Simulation summary

Crystal & Space group & System & Method & Result \\
\hline
Sn$_2$Sc$_2$Y$_2$O & I4/mmm, No. 139 & - & r2SCAN & net magnetization 0.2 μB/atom \\
Ni$_9$Zn$_2$O$_{13}$ & C2/m, No. 12 & - & r²SCAN+U & formation energy -1.1 eV/atom \\
ordered PbTe$_{0.8}$S$_{0.2}$ & R$\bar{3}$m, No. 166 & - & r²SCAN+rVV10 & in-plane electron effective mass m*$_{ab}$ 0.20 m_e; electron effective mass along the c axis 0.18 m_e \\
Al$_2$AuRhLa & P4/nmm, No. 129 & - & r2SCAN & optical absorption per unit volume of a small spherical particle in water between 400 and 700 nm 20 μm²/μm³; optical absorption per unit volume of a small spherical particle in water between 700 and 1350 nm 5.3 μm²/μm³ \\
Ti4Co3Zn & Pmmm & - & r2SCAN & worst-axis resistivity scaling figure of merit ρ$_0$ × λ 23.9 ×10⁻¹⁶ Ω m²; charge-current spin polarization P$_j$ 47 % \\
PdRhSb$_4$ & P2$_1$/c, No. 14 & 121Sb Mössbauer spectroscopy & r2SCAN & ⟨δ⟩ relative to InSb -0.85 mm/s \\
InLa$_3$Ge$_2$ & Immm, No. 71 & - & r2SCAN & closest La–Ge contact distance 3.06 Å; closest La–In contact distance 3.26 Å \\
Au$_3$PtBa$_2$Sb$_4$ & P$\bar{4}$m2, No. 115 & - & r²SCAN+rVV10 & avg. Bader charge (Ba) 1.33 e; avg. Bader charge (Pt) -0.90 e; avg. Bader charge (Au) -0.77 e; avg. Bader charge (Sb) 0.14 e \\
Bi$_2$CuO$_4$ (copper bismuth oxide) & P4/ncc, No. 130 & - & r2SCAN & 6s orbital population per Bi atom (occupied states) 1.7; occupied Bi 6s band centre relative to the VBM -9.09 eV; 6p orbital population per Bi atom (occupied states) 1.5; occupied Bi 6p band centre relative to the VBM -4.11 eV; 3d orbital population per Cu atom (occupied states) 9.2; occupied Cu 3d band centre relative to the VBM -2.70 eV \\
MgSc$_2$GeC & P4/mmm, No. 123 & - & r2SCAN & single-crystal elastic constant C11 248 GPa; single-crystal elastic constant C12 34.8 GPa; single-crystal elastic constant C13 37.9 GPa; single-crystal elastic constant C33 215 GPa; single-crystal elastic constant C44 82.4 GPa; single-crystal elastic constant C66 89.2 GPa \\
AuRhTa$_2$ & Pmmm, No. 47 & - & r2SCAN & 5d orbital population per Ta atom (occupied states) 4.0; centroid of the occupied Ta 5d PDOS (E$_F$ = 0) -2.45 eV; 4d orbital population per Rh atom (occupied states) 8.2; centroid of the occupied Rh 4d PDOS (E$_F$ = 0) -3.03 eV; 5d orbital population per Au atom (occupied states) 9.4; centroid of the occupied Au 5d PDOS (E$_F$ = 0) -5.71 eV \\
GaNi$_2$Se$_3$ & Cc, No. 9 & - & r2SCAN & Ni 3d partial density of states at the Fermi level per eV per Ni atom 0.24; Ga 4s partial density of states at the Fermi level per eV per Ga atom 0.004; Ga 4p partial density of states at the Fermi level per eV per Ga atom 0.012; Se 4p partial density of states at the Fermi level per eV per Se atom 0.043 \\